Calculated properties

bixbyite In2O3 in Ia-3, No. 206, F–C complex (F_O–C_O), charge +1, C1 symmetry, atom: the defect's F, with 4 In as neighbours by r²SCAN => Einstein frequency along the stiffest axis (all other atoms fixed) 399 cm⁻¹, ν̃_E (intermediate-stiffness axis, all other atoms fixed) 226 cm⁻¹, lowest principal Einstein frequency of the atom with the rest of the lattice held fixed 207 cm⁻¹
diamond-cubic Ge in Fd-3m, Al on Ge's site next to interstitial F, at the measured lattice, charge -2, C3v symmetry, atom: the defect's Al, with 1 F and 4 Ge as neighbours by r²SCAN => Einstein frequency along the stiffest axis (all other atoms fixed) 372 cm⁻¹, ν̃_E (intermediate-stiffness axis, all other atoms fixed) 355 cm⁻¹, lowest principal Einstein frequency of the atom with the rest of the lattice held fixed 355 cm⁻¹